low-density a-InGaZnO4 model with ρ = 5.24 g·cm⁻³, In atom (neighbours O at 2.08, 2.16, 2.17 and 2.20 Å; nearest metal In at 2.93 Å; 2.22 Å from the defect) with the most spin in its sphere at an O vacancy (charge +1; the missing O was bonded to 1 In and 2 Zn; nearest metals Zn at 2.0 Å, In at 2.2 Å, Zn at 2.9 Å, Ga at 3.1 Å and Ga at 3.3 Å) by LAK on r²SCAN geometries (remark: not checked against measurements; a learned potential made the glass; it may ionize in a larger cell; the isotropic part lacks core polarization; this form is never the stable one in HSE06) -> isotropic ¹¹⁵In hyperfine coupling 3382 MHz, principal ¹¹⁵In hyperfine value (smallest in size) 3336 MHz, principal ¹¹⁵In hyperfine value (middle in size) 3340 MHz, principal ¹¹⁵In hyperfine value (largest in size) 3471 MHz
a-InGaO (In:Ga = 1:1), In atom (neighbours O at 2.08, 2.09, 2.10, 2.12 and 2.22 Å; nearest metal Ga at 2.88 Å; 2.6 Å from the defect) at an O vacancy (charge +1; the missing O was bonded to 3 In and 1 Ga; nearest metals Ga at 1.8 Å, In at 2.3 Å, In at 2.6 Å, In at 2.7 Å and Ga at 3.6 Å) by LAK on r²SCAN geometries (remark: not checked against measurements; a learned potential made the glass; the isotropic part lacks core polarization; this form is never the stable one in HSE06) -> isotropic ¹¹⁵In hyperfine coupling 40.1 MHz, principal ¹¹⁵In hyperfine value (smallest in size) 36.9 MHz, principal ¹¹⁵In hyperfine value (middle in size) 38.8 MHz, principal ¹¹⁵In hyperfine value (largest in size) 44.6 MHz
amorphous InGaZnO_x (In/Ga/Zn molar ratio 2/1/1), In atom (neighbours O at 2.07, 2.07, 2.07 and 2.12 Å; nearest metal Ga at 3.06 Å; 2.43 Å from the defect) at an O vacancy (charge +1; the missing O was bonded to 3 In and 1 Zn; nearest metals Zn at 1.9 Å, In at 2.0 Å, In at 2.4 Å, In at 2.7 Å and Zn at 3.5 Å) by r²SCAN (remark: not checked against measurements; a learned potential made the glass; this method's Ga and In couplings were 30 to 70% too small in two measured radicals; the isotropic part lacks core polarization; this form is never the stable one in HSE06) -> isotropic ¹¹⁵In hyperfine coupling 105 MHz, principal ¹¹⁵In hyperfine value (smallest in size) 88.0 MHz, principal ¹¹⁵In hyperfine value (middle in size) 91.0 MHz, principal ¹¹⁵In hyperfine value (largest in size) 134 MHz
amorphous InGaZnO_x (In/Ga/Zn molar ratio 5/1/6), In atom (neighbours O at 2.14, 2.14, 2.16, 2.25 and 2.31 Å; nearest metal In at 3.29 Å; 4.64 Å from the defect) at an O vacancy (charge +1; the missing O was bonded to 1 In, 1 Ga and 2 Zn; nearest metals Ga at 1.6 Å, In at 2.1 Å, Zn at 2.2 Å, Zn at 2.9 Å and Zn at 2.9 Å) by r²SCAN (remark: not checked against measurements; a learned potential made the glass; it may ionize in a larger cell; this method's Ga and In couplings were 30 to 70% too small in two measured radicals; the isotropic part lacks core polarization; this form is never the stable one in HSE06) -> isotropic ¹¹⁵In hyperfine coupling 47.5 MHz, principal ¹¹⁵In hyperfine value (smallest in size) 46.4 MHz, principal ¹¹⁵In hyperfine value (middle in size) 46.8 MHz, principal ¹¹⁵In hyperfine value (largest in size) 49.3 MHz
amorphous InGaZnO_x (In/Ga/Zn molar ratio 4/2/3), In atom (neighbours O at 2.09, 2.12, 2.14, 2.21 and 2.42 Å; nearest metal In at 3.07 Å; 4.55 Å from the defect) at an O vacancy (charge +1; the missing O was bonded to 4 In; nearest metals In at 2.2 Å, In at 2.3 Å, In at 2.4 Å, In at 2.5 Å and In at 3.2 Å) by LAK on r²SCAN geometries (remark: not checked against measurements; a learned potential made the glass; it may ionize in a larger cell; the isotropic part lacks core polarization; this form is never the stable one in HSE06) -> isotropic ¹¹⁵In hyperfine coupling 306 MHz, principal ¹¹⁵In hyperfine value (smallest in size) 303 MHz, principal ¹¹⁵In hyperfine value (middle in size) 303 MHz, principal ¹¹⁵In hyperfine value (largest in size) 311 MHz
amorphous In-Zn oxide (In:Zn = 5:1), In atom (neighbours O at 2.07, 2.11, 2.11, 2.18, 2.40 and 2.44 Å; nearest metal In at 3.12 Å; 4.98 Å from the defect) at an O vacancy holding one H (charge 0; as H on metal; the missing O was bonded to 3 In and 1 Zn; nearest metals Zn at 2.1 Å, In at 2.1 Å, In at 2.2 Å, In at 2.4 Å and In at 3.4 Å) by r²SCAN (remark: not checked against measurements; a learned potential made the glass; it may ionize in a larger cell; this method's Ga and In couplings were 30 to 70% too small in two measured radicals; the isotropic part lacks core polarization; this form is never the stable one in HSE06) -> isotropic ¹¹⁵In hyperfine coupling 69.0 MHz, principal ¹¹⁵In hyperfine value (smallest in size) 67.6 MHz, principal ¹¹⁵In hyperfine value (middle in size) 67.7 MHz, principal ¹¹⁵In hyperfine value (largest in size) 71.6 MHz
amorphous InGaZnO_x (In/Ga/Zn molar ratio 1/3/6), In atom (neighbours O at 2.09, 2.09, 2.13, 2.23 and 2.40 Å; nearest metal Zn at 3.02 Å; 5.68 Å from the defect) at an O vacancy (charge +1; the missing O was bonded to 1 Ga and 2 Zn; nearest metals Zn at 1.8 Å, Ga at 1.8 Å, Ga at 2.8 Å, Zn at 2.9 Å and Zn at 3.4 Å) by HSE06 on r²SCAN geometries (remark: not checked against measurements; a learned potential made the glass; it may ionize in a larger cell; this method's Ga and In couplings were 30 to 70% too small in two measured radicals; the isotropic part lacks core polarization; this form is never the stable one in HSE06) -> isotropic ¹¹⁵In hyperfine coupling 46.3 MHz, principal ¹¹⁵In hyperfine value (smallest in size) 45.8 MHz, principal ¹¹⁵In hyperfine value (middle in size) 45.9 MHz, principal ¹¹⁵In hyperfine value (largest in size) 47.3 MHz
amorphous In-Ga-Zn oxide (In:Ga:Zn = 1:3:2), In atom (neighbours O at 2.12, 2.12, 2.15, 2.18 and 2.20 Å; nearest metal Ga at 2.97 Å; 3.4 Å from the defect) at an O vacancy holding two H (charge +1; as two H on metals; the missing O was bonded to 1 In, 1 Ga and 2 Zn; nearest metals Ga at 1.7 Å, Zn at 1.9 Å, Zn at 2.3 Å, In at 2.8 Å and Zn at 3.5 Å) by LAK on r²SCAN geometries (remark: a learned potential made the glass; the isotropic part lacks core polarization; this form is never the stable one in HSE06) -> isotropic ¹¹⁵In hyperfine coupling -16.6 MHz, principal ¹¹⁵In hyperfine value (smallest in size) -11.9 MHz, principal ¹¹⁵In hyperfine value (middle in size) -18.3 MHz, principal ¹¹⁵In hyperfine value (largest in size) -19.7 MHz
a-InGaO (In:Ga = 1:2), In atom (neighbours O at 2.02, 2.08, 2.15, 2.16 and 2.24 Å; nearest metal Ga at 3.35 Å; 3.83 Å from the defect) at an O vacancy (charge +1; the missing O was bonded to 1 In and 2 Ga; nearest metals Ga at 1.5 Å, Ga at 2.1 Å, In at 2.2 Å, Ga at 3.4 Å and Ga at 3.4 Å) by r²SCAN (remark: not checked against measurements; a learned potential made the glass; this method's Ga and In couplings were 30 to 70% too small in two measured radicals; the isotropic part lacks core polarization; this form is never the stable one in HSE06) -> isotropic ¹¹⁵In hyperfine coupling -13.0 MHz, principal ¹¹⁵In hyperfine value (smallest in size) -12.6 MHz, principal ¹¹⁵In hyperfine value (middle in size) -13.0 MHz, principal ¹¹⁵In hyperfine value (largest in size) -13.3 MHz
amorphous InGaZnO_x (In/Ga/Zn molar ratio 1/2/1), In atom (neighbours O at 2.13, 2.13, 2.21, 2.21, 2.27 and 2.32 Å; nearest metal Ga at 3.04 Å; 3.41 Å from the defect) at an O vacancy (charge +1; the missing O was bonded to 1 In, 1 Ga and 1 Zn; nearest metals Ga at 1.9 Å, Zn at 2.0 Å, In at 2.6 Å, In at 3.1 Å and Ga at 3.4 Å) by r²SCAN (remark: not checked against measurements; a learned potential made the glass; this method's Ga and In couplings were 30 to 70% too small in two measured radicals; the isotropic part lacks core polarization; this form is never the stable one in HSE06) -> isotropic ¹¹⁵In hyperfine coupling 72.9 MHz, principal ¹¹⁵In hyperfine value (smallest in size) 72.7 MHz, principal ¹¹⁵In hyperfine value (middle in size) 73.0 MHz, principal ¹¹⁵In hyperfine value (largest in size) 73.1 MHz
a-InZnO (In:Zn = 1:2), In atom (neighbours O at 2.13, 2.13, 2.17, 2.20, 2.25 and 2.35 Å; nearest metal Zn at 3.11 Å; 5.24 Å from the defect) at an O vacancy holding one H (charge 0; as H on metal; the missing O was bonded to 3 Zn; nearest metals Zn at 1.6 Å, Zn at 1.7 Å, Zn at 2.8 Å, Zn at 3.1 Å and In at 3.2 Å) by HSE06 on r²SCAN geometries (remark: not checked against measurements; a learned potential made the glass; this method's Ga and In couplings were 30 to 70% too small in two measured radicals; the isotropic part lacks core polarization; this form is never the stable one in HSE06) -> isotropic ¹¹⁵In hyperfine coupling 24.2 MHz, principal ¹¹⁵In hyperfine value (smallest in size) 23.5 MHz, principal ¹¹⁵In hyperfine value (middle in size) 23.5 MHz, principal ¹¹⁵In hyperfine value (largest in size) 25.6 MHz
amorphous InGaZnO_x (In/Ga/Zn molar ratio 4/1/1), In atom (neighbours O at 2.05, 2.14, 2.15, 2.17 and 2.19 Å; nearest metal In at 3.25 Å; 5.21 Å from the defect) at an O vacancy holding one H (charge 0; as H on metal; the missing O was bonded to 3 In and 1 Ga; nearest metals In at 2.1 Å, In at 2.4 Å, Ga at 2.6 Å, In at 3.0 Å and In at 3.0 Å) by HSE06 on r²SCAN geometries (remark: not checked against measurements; a learned potential made the glass; this method's Ga and In couplings were 30 to 70% too small in two measured radicals; the isotropic part lacks core polarization; this form is never the stable one in HSE06) -> isotropic ¹¹⁵In hyperfine coupling 59.0 MHz, principal ¹¹⁵In hyperfine value (smallest in size) 56.2 MHz, principal ¹¹⁵In hyperfine value (middle in size) 56.2 MHz, principal ¹¹⁵In hyperfine value (largest in size) 64.7 MHz
amorphous InGaZnO_x (In/Ga/Zn molar ratio 3/1/1), In atom (neighbours O at 2.05, 2.14, 2.19 and 2.30 Å; nearest metal Zn at 3.01 Å; 2.12 Å from the defect) with the most spin in its sphere at an O vacancy (charge +1; the missing O was bonded to 4 In; nearest metals In at 2.1 Å, In at 2.2 Å, In at 2.5 Å, In at 2.6 Å and In at 3.6 Å) by r²SCAN (remark: not checked against measurements; a learned potential made the glass; the structure isn't a minimum in HSE06; this method's Ga and In couplings were 30 to 70% too small in two measured radicals; the isotropic part lacks core polarization; this form is never the stable one in HSE06) -> isotropic ¹¹⁵In hyperfine coupling 2040 MHz, principal ¹¹⁵In hyperfine value (smallest in size) 1968 MHz, principal ¹¹⁵In hyperfine value (middle in size) 1972 MHz, principal ¹¹⁵In hyperfine value (largest in size) 2180 MHz
a-InGaO (In:Ga = 3:1), In atom (neighbours O at 2.10, 2.15, 2.15 and 2.21 Å; nearest metal In at 2.90 Å; 4.79 Å from the defect) with the most spin in its sphere at an O vacancy holding one H (charge 0; as H on metal; the missing O was bonded to 2 In and 2 Ga; nearest metals Ga at 2.0 Å, In at 2.3 Å, Ga at 2.4 Å, In at 2.4 Å and Ga at 3.4 Å) by r²SCAN (remark: not checked against measurements; a learned potential made the glass; it may ionize in a larger cell; this method's Ga and In couplings were 30 to 70% too small in two measured radicals; the isotropic part lacks core polarization; this form is never the stable one in HSE06) -> isotropic ¹¹⁵In hyperfine coupling 3766 MHz, principal ¹¹⁵In hyperfine value (smallest in size) 3672 MHz, principal ¹¹⁵In hyperfine value (middle in size) 3674 MHz, principal ¹¹⁵In hyperfine value (largest in size) 3954 MHz
amorphous In-Zn oxide (In:Zn = 1:1), In atom (neighbours O at 2.12, 2.12, 2.13 and 2.24 Å; nearest metal Zn at 3.02 Å; 2.12 Å from the defect) with the most spin in its sphere at an O vacancy (charge +1; the missing O was bonded to 4 In; nearest metals In at 2.1 Å, In at 2.3 Å, In at 2.4 Å, In at 2.4 Å and Zn at 3.3 Å) by LAK on r²SCAN geometries (remark: not checked against measurements; a learned potential made the glass; it may ionize in a larger cell; the isotropic part lacks core polarization; this form is never the stable one in HSE06) -> isotropic ¹¹⁵In hyperfine coupling 1781 MHz, principal ¹¹⁵In hyperfine value (smallest in size) 1736 MHz, principal ¹¹⁵In hyperfine value (middle in size) 1741 MHz, principal ¹¹⁵In hyperfine value (largest in size) 1866 MHz
amorphous InGaZnO_x (In/Ga/Zn molar ratio 2/3/1), In atom (neighbours O at 2.01, 2.02, 2.11 and 2.16 Å; nearest metal Ga at 3.34 Å; 4.11 Å from the defect) at an O vacancy (charge +1; the missing O was bonded to 1 In and 2 Ga; nearest metals Ga at 1.7 Å, In at 2.1 Å, Ga at 2.3 Å, Ga at 3.2 Å and Ga at 3.7 Å) by LAK on r²SCAN geometries (remark: not checked against measurements; a learned potential made the glass; the isotropic part lacks core polarization; this form is never the stable one in HSE06) -> isotropic ¹¹⁵In hyperfine coupling 55.5 MHz, principal ¹¹⁵In hyperfine value (smallest in size) 53.9 MHz, principal ¹¹⁵In hyperfine value (middle in size) 54.3 MHz, principal ¹¹⁵In hyperfine value (largest in size) 58.2 MHz
amorphous InGaZnO_x (In/Ga/Zn molar ratio 1/1/2), In atom (neighbours O at 2.07, 2.07 and 2.12 Å; nearest metal Zn at 2.99 Å; 3.38 Å from the defect) with the most spin in its sphere at an O vacancy holding one H (charge 0; as H on metal; the missing O was bonded to 3 In and 1 Zn; nearest metals Zn at 1.9 Å, In at 2.2 Å, In at 2.8 Å, In at 3.4 Å and Zn at 3.8 Å) by LAK on r²SCAN geometries (remark: not checked against measurements; a learned potential made the glass; the isotropic part lacks core polarization; this form is never the stable one in HSE06) -> isotropic ¹¹⁵In hyperfine coupling 4078 MHz, principal ¹¹⁵In hyperfine value (smallest in size) 3978 MHz, principal ¹¹⁵In hyperfine value (middle in size) 3984 MHz, principal ¹¹⁵In hyperfine value (largest in size) 4271 MHz
amorphous InGaZnO_x (In/Ga/Zn molar ratio 3/2/1), In atom (neighbours O at 2.06, 2.11, 2.12, 2.13, 2.40 and 2.47 Å; nearest metal In at 3.11 Å; 4.9 Å from the defect) at an O vacancy (charge +1; the missing O was bonded to 2 In and 2 Ga; nearest metals Ga at 1.8 Å, Ga at 1.9 Å, In at 2.2 Å, In at 2.4 Å and Ga at 3.5 Å) by HSE06 on r²SCAN geometries (remark: not checked against measurements; a learned potential made the glass; this method's Ga and In couplings were 30 to 70% too small in two measured radicals; the isotropic part lacks core polarization; this form is never the stable one in HSE06) -> isotropic ¹¹⁵In hyperfine coupling 103 MHz, principal ¹¹⁵In hyperfine value (smallest in size) 97.0 MHz, principal ¹¹⁵In hyperfine value (middle in size) 97.0 MHz, principal ¹¹⁵In hyperfine value (largest in size) 115 MHz
a-InGaO (In:Ga = 2:1), In atom (neighbours O at 2.07, 2.10 and 2.14 Å; nearest metal Ga at 2.98 Å; 2.22 Å from the defect) with the most spin in its sphere at an O vacancy holding one H (charge 0; as H on metal; the missing O was bonded to 2 In and 2 Ga; nearest metals Ga at 1.9 Å, Ga at 2.1 Å, In at 2.2 Å, In at 2.6 Å and Ga at 3.4 Å) by HSE06 on r²SCAN geometries (remark: not checked against measurements; a learned potential made the glass; it may ionize in a larger cell; this method's Ga and In couplings were 30 to 70% too small in two measured radicals; the isotropic part lacks core polarization; this form is never the stable one in HSE06) -> isotropic ¹¹⁵In hyperfine coupling 4789 MHz, principal ¹¹⁵In hyperfine value (smallest in size) 4699 MHz, principal ¹¹⁵In hyperfine value (middle in size) 4703 MHz, principal ¹¹⁵In hyperfine value (largest in size) 4965 MHz
amorphous InGaZnO_x (In/Ga/Zn molar ratio 1/1/4), In atom (neighbours O at 2.09, 2.11, 2.11, 2.16 and 2.22 Å; nearest metal Zn at 2.96 Å; 4.81 Å from the defect) at an O vacancy holding one H (charge 0; as H on metal; the missing O was bonded to 1 Ga and 2 Zn; nearest metals Ga at 1.8 Å, Zn at 1.9 Å, Zn at 2.1 Å, Zn at 3.2 Å and Zn at 3.2 Å) by LAK on r²SCAN geometries (remark: not checked against measurements; a learned potential made the glass; the isotropic part lacks core polarization; this form is never the stable one in HSE06) -> isotropic ¹¹⁵In hyperfine coupling 70.5 MHz, principal ¹¹⁵In hyperfine value (smallest in size) 67.3 MHz, principal ¹¹⁵In hyperfine value (middle in size) 67.7 MHz, principal ¹¹⁵In hyperfine value (largest in size) 76.3 MHz
a-InGaO (In:Ga = 1:5), In atom (neighbours O at 2.08, 2.08, 2.09, 2.17 and 2.19 Å; nearest metal Ga at 3.23 Å; 5.86 Å from the defect) at an O vacancy holding one H (charge 0; as H on metal; the missing O was bonded to 1 In and 2 Ga; nearest metals Ga at 1.8 Å, In at 2.1 Å, Ga at 2.7 Å, Ga at 3.5 Å and Ga at 3.6 Å) by LAK on r²SCAN geometries (remark: not checked against measurements; a learned potential made the glass; it may ionize in a larger cell; the isotropic part lacks core polarization; this form is never the stable one in HSE06) -> isotropic ¹¹⁵In hyperfine coupling 169 MHz, principal ¹¹⁵In hyperfine value (smallest in size) 168 MHz, principal ¹¹⁵In hyperfine value (middle in size) 168 MHz, principal ¹¹⁵In hyperfine value (largest in size) 172 MHz
amorphous InGaZnO_x (In/Ga/Zn molar ratio 2/1/2), In atom (neighbours O at 2.07, 2.12, 2.13, 2.15 and 2.21 Å; nearest metal Ga at 3.16 Å; 6.45 Å from the defect) at an O vacancy holding one H (charge 0; as H on metal; the missing O was bonded to 1 In, 1 Ga and 1 Zn; nearest metals Ga at 1.8 Å, Zn at 1.9 Å, In at 2.7 Å, Zn at 3.0 Å and Zn at 3.3 Å) by LAK on r²SCAN geometries (remark: not checked against measurements; a learned potential made the glass; it may ionize in a larger cell; the isotropic part lacks core polarization; this form is never the stable one in HSE06) -> isotropic ¹¹⁵In hyperfine coupling 130 MHz, principal ¹¹⁵In hyperfine value (smallest in size) 125 MHz, principal ¹¹⁵In hyperfine value (middle in size) 125 MHz, principal ¹¹⁵In hyperfine value (largest in size) 139 MHz
a-InZnO (In:Zn = 2:1), In atom (neighbours O at 2.13, 2.16, 2.18, 2.27, 2.28 and 2.31 Å; nearest metal Zn at 3.08 Å; 5.89 Å from the defect) at an O vacancy (charge +1; the missing O was bonded to 2 In and 1 Zn; nearest metals Zn at 2.0 Å, In at 2.0 Å, In at 2.0 Å, In at 3.6 Å and Zn at 3.6 Å) by r²SCAN (remark: not checked against measurements; a learned potential made the glass; the structure isn't a minimum in HSE06; it may ionize in a larger cell; this method's Ga and In couplings were 30 to 70% too small in two measured radicals; the isotropic part lacks core polarization; this form is never the stable one in HSE06) -> isotropic ¹¹⁵In hyperfine coupling 54.1 MHz, principal ¹¹⁵In hyperfine value (smallest in size) 52.2 MHz, principal ¹¹⁵In hyperfine value (middle in size) 52.6 MHz, principal ¹¹⁵In hyperfine value (largest in size) 57.5 MHz
amorphous InGaZnO_x (In/Ga/Zn molar ratio 1/4/1), In atom (neighbours O at 2.07, 2.12, 2.15, 2.16 and 2.26 Å; nearest metal Zn at 3.14 Å; 6.0 Å from the defect) at an O vacancy holding one H (charge 0; as H on metal; the missing O was bonded to 1 In, 2 Ga and 1 Zn; nearest metals Ga at 1.8 Å, Zn at 2.1 Å, In at 2.3 Å, Ga at 2.5 Å and Ga at 3.5 Å) by r²SCAN (remark: not checked against measurements; a learned potential made the glass; it may ionize in a larger cell; this method's Ga and In couplings were 30 to 70% too small in two measured radicals; the isotropic part lacks core polarization; this form is never the stable one in HSE06) -> isotropic ¹¹⁵In hyperfine coupling 105 MHz, principal ¹¹⁵In hyperfine value (smallest in size) 105 MHz, principal ¹¹⁵In hyperfine value (middle in size) 105 MHz, principal ¹¹⁵In hyperfine value (largest in size) 106 MHz